Compound & Space group & Case & Functional & Remark & Result \\
\hline
c-BN & - & substitutional carbon on the nitrogen site, charge +1, C3v symmetry, atom: the defect's C, with 3 B as neighbours & r²SCAN & the structure may be metastable in r2SCAN & highest single-atom vibrational wavenumber with all other atoms frozen 974 cm⁻¹; ν̃_E (intermediate-stiffness axis, all other atoms fixed) 939 cm⁻¹; ν̃_E (softest axis, all other atoms fixed) 610 cm⁻¹ \\
HfSiO4 & I41/amd & F on O's site next to a vacancy of O, charge +3, C1 symmetry, atom: the defect's F, with 2 Hf and 2 O as neighbours & RPBE at r2SCAN's lattice & - & highest single-atom vibrational wavenumber with all other atoms frozen 447 cm⁻¹ \\
β-Ga$_{2}$O$_{3}$ & - & substitutional sulfur on the oxygen site, charge +2, at a 3-fold site of O, C1 symmetry, atom: the defect's S, with 1 O and 3 Ga as neighbours & PBEsol at r2SCAN's lattice & - & highest single-atom vibrational wavenumber with all other atoms frozen 444 cm⁻¹ \\
2H-WSe$_{2}$ & - & complex of a selenium vacancy and substitutional oxygen on the selenium site, 2H polytype, at the measured lattice, charge -1, Cs but nearly C3v symmetry, atom: the defect's O, with 3 W as neighbours & r²SCAN & - & highest single-atom vibrational wavenumber with all other atoms frozen 546 cm⁻¹; ν̃_E (intermediate-stiffness axis, all other atoms fixed) 482 cm⁻¹; ν̃_E (softest axis, all other atoms fixed) 468 cm⁻¹ \\
zinc-blende Si$_{0.5}$Ge$_{0.5}$ & F$\bar{4}$3m & substitutional sulfur on the silicon site, an ordered alloy, charge 0, Td symmetry, atom: the defect's S, with 4 Ge as neighbours & RPBE at r2SCAN's lattice & the cell may be too small; may depend on the cell's size and k-points & highest single-atom vibrational wavenumber with all other atoms frozen 190 cm⁻¹ \\
diamond (C) & - & nitrogen at a substitutional site, charge -1, C3v symmetry, atom: the defect's N, with 3 C as neighbours & PBEsol at r2SCAN's lattice & - & highest single-atom vibrational wavenumber with all other atoms frozen 1009 cm⁻¹ \\
4H-SiC & - & substitutional chlorine on the carbon site, 4H polytype, charge +2, Cs symmetry, atom: the defect's Cl, with 4 Si as neighbours & HSE06 at r2SCAN's lattice & - & highest single-atom vibrational wavenumber with all other atoms frozen 296 cm⁻¹ \\
theta-Al$_{2}$O$_{3}$ & - & complex of substitutional silicon on the aluminum site and substitutional hafnium on the aluminum site, charge -2, Cs symmetry, atom: the defect's Si, with 4 O as neighbours & RPBE at r2SCAN's lattice & - & highest single-atom vibrational wavenumber with all other atoms frozen 518 cm⁻¹ \\